Calculated properties

1. cubic SiC (3C, F-43m) with 3.12% of the carbon atoms replaced by indium (1.5×10²¹ cm⁻³), periodic dopants in charge state q = 0, undoped lattice parameters from r2SCAN, w/o SOC: HSE06 on r2SCAN geometries (remark: not checked against measurements) calculated mean energy of the lowest majority-spin impurity band in the gap (above the valence band edge) 1.23 eV, calculated bottom of the lowest majority-spin impurity band in the gap (above the valence band edge) 1.23 eV, calculated top of the lowest majority-spin impurity band in the gap (above the valence band edge) 1.93 eV, electron filling of the lowest-lying majority-spin impurity band within the bandgap 100 %, share on In of the lowest majority-spin impurity band in the gap 32 %, share on In's neighbors of the lowest majority-spin impurity band in the gap 28 %